Computed values

Calculations on gaseous ZnEt(NEtMe) (name: ethyl(ethylmethylamido)zinc) with ωB97X-D3(BJ) yield a zero-point energy of 4.768 eV.